{"formula": "reaction MoO2(acac)2(g) + Zn(C2H5)2(g) → Mo(s) + Zn(g) + CHCCCH(g) + 2 C2H4(g) + 6 CO(g) + 7 H2(g)", "case": "acac: acetylacetonate", "xc": "rev-vdW-DF2", "remark": "this method missed its lab check, putting depositions too far uphill", "reaction energy (electronic) [eV]": 17.16, "ΔG_rxn (200 °C, each gas at 1 bar) [eV]": 5.09, "ΔG_rxn (300 °C, each gas at 1 bar) [eV]": 3.00, "ΔG_rxn (400 °C, each gas at 1 bar) [eV]": 0.90}